C18H28N4O8 (space group P-1, No. 2) | r²SCAN+rVV10 | avg. Bader vol. (C) 8.0 Å³ | avg. Bader vol. (H) 5.5 Å³ | avg. Bader vol. (O) 17.0 Å³ | avg. Bader vol. (N) 13.8 Å³
NaRaSc(BO3)2 (space group R-3, No. 148) | r²SCAN | avg. Bader vol. (Na) 9.4 Å³ | avg. Bader vol. (Ra) 27.4 Å³ | avg. Bader vol. (Sc) 8.3 Å³ | avg. Bader vol. (B) 1.6 Å³ | avg. Bader vol. (O) 16.0 Å³
E-type Ho2Si2O7 (space group Pnma, No. 62) | r²SCAN | avg. Bader vol. (Ho) 13.0 Å³ | avg. Bader vol. (Si) 2.8 Å³ | avg. Bader vol. (O) 15.2 Å³
magnesium vanadium oxide (Mg9V10O24) (space group P-1, No. 2) | r²SCAN+U | avg. Bader vol. (Mg) 5.0 Å³ | avg. Bader vol. (V) 7.9 Å³ | avg. Bader vol. (O) 13.8 Å³
Ca-Cu-Au-Ga compound CaCuAuGa2 (space group I-4m2, No. 119) | r²SCAN | avg. Bader vol. (Ca) 14.3 Å³ | avg. Bader vol. (Cu) 17.0 Å³ | avg. Bader vol. (Au) 25.6 Å³ | avg. Bader vol. (Ga) 19.0 Å³
CrNi5As (space group P4/mmm) | r²SCAN | avg. Bader vol. (Cr) 10.0 Å³ | avg. Bader vol. (Ni) 11.7 Å³ | avg. Bader vol. (As) 15.1 Å³
platinum selenide (Pt3Se4) (space group Fd-3m, No. 227) | r²SCAN | avg. Bader vol. (Pt) 20.5 Å³ | avg. Bader vol. (Se) 21.1 Å³
Cu3AsS4 (space group Pmn21) | r²SCAN | avg. Bader vol. (Cu) 13.4 Å³ | avg. Bader vol. (As) 15.5 Å³ | avg. Bader vol. (S) 22.2 Å³
scandium hafnium vanadium oxide (ScHfV2O6) (space group P1, No. 1) | r²SCAN+U | avg. Bader vol. (Sc) 8.5 Å³ | avg. Bader vol. (Hf) 10.2 Å³ | avg. Bader vol. (V) 8.9 Å³ | avg. Bader vol. (O) 12.7 Å³
La2YRhPd2Sn3 (space group Amm2) | r²SCAN | avg. Bader vol. (La) 21.8 Å³ | avg. Bader vol. (Y) 16.3 Å³ | avg. Bader vol. (Rh) 21.5 Å³ | avg. Bader vol. (Pd) 25.3 Å³ | avg. Bader vol. (Sn) 24.9 Å³
HgSnCl4 (space group C2/c) | r²SCAN+rVV10 | avg. Bader vol. (Hg) 22.6 Å³ | avg. Bader vol. (Sn) 23.1 Å³ | avg. Bader vol. (Cl) 30.3 Å³
Cs2ZnZr2F12·6H2O (space group P21/c, No. 14) | r²SCAN | avg. Bader vol. (Cs) 35.3 Å³ | avg. Bader vol. (Zn) 8.9 Å³ | avg. Bader vol. (Zr) 9.5 Å³ | avg. Bader vol. (O) 17.9 Å³ | avg. Bader vol. (H) 1.8 Å³ | avg. Bader vol. (F) 16.0 Å³
Hf4AsTe5 (space group C2/m) | r²SCAN+rVV10 | avg. Bader vol. (Hf) 14.9 Å³ | avg. Bader vol. (As) 25.7 Å³ | avg. Bader vol. (Te) 36.0 Å³
Na3Li3MgCl8 (space group R-3m) | r²SCAN | avg. Bader vol. (Na) 8.9 Å³ | avg. Bader vol. (Li) 3.8 Å³ | avg. Bader vol. (Mg) 5.5 Å³ | avg. Bader vol. (Cl) 32.6 Å³
ordered Ta0.1Nb0.9 (space group P4/mmm, No. 123) | r²SCAN | avg. Bader vol. (Ta) 19.0 Å³ | avg. Bader vol. (Nb) 17.9 Å³
neodymium nickel silicide (NdNi9Si2) (space group I41/amd, No. 141) | r²SCAN | avg. Bader vol. (Nd) 17.3 Å³ | avg. Bader vol. (Ni) 11.8 Å³ | avg. Bader vol. (Si) 10.9 Å³
Th3P4-type Gd3S4 | r²SCAN | avg. Bader vol. (Gd) 16.5 Å³ | avg. Bader vol. (S) 24.7 Å³
Zr-Sn compound Zr2Sn (space group P4/nmm, No. 129) | r²SCAN | avg. Bader vol. (Zr) 18.7 Å³ | avg. Bader vol. (Sn) 31.8 Å³
BiSb9 (space group Cm) | r²SCAN+rVV10 | avg. Bader vol. (Bi) 31.6 Å³ | avg. Bader vol. (Sb) 31.2 Å³
CaGa2SiO6 (space group C2/c) | r²SCAN | avg. Bader vol. (Ca) 12.0 Å³ | avg. Bader vol. (Ga) 9.2 Å³ | avg. Bader vol. (Si) 2.7 Å³ | avg. Bader vol. (O) 15.6 Å³
Ca-La-Sn compound CaLa2Sn5 (space group Cmcm, No. 63) | r²SCAN | avg. Bader vol. (Ca) 15.2 Å³ | avg. Bader vol. (La) 24.9 Å³ | avg. Bader vol. (Sn) 33.0 Å³
Pd3Al (space group I4/mcm) | r²SCAN | avg. Bader vol. (Pd) 17.3 Å³ | avg. Bader vol. (Al) 6.2 Å³
radium uranium bromide (RaUBr6) (space group Cc, No. 9) | r²SCAN+rVV10 | avg. Bader vol. (Ra) 33.0 Å³ | avg. Bader vol. (U) 20.1 Å³ | avg. Bader vol. (Br) 40.1 Å³
Sr2Pb2HoCu3O8 (space group P4/mmm, No. 123) | r²SCAN+U | avg. Bader vol. (Sr) 16.4 Å³ | avg. Bader vol. (Pb) 22.1 Å³ | avg. Bader vol. (Ho) 12.3 Å³ | avg. Bader vol. (Cu) 11.4 Å³ | avg. Bader vol. (O) 13.1 Å³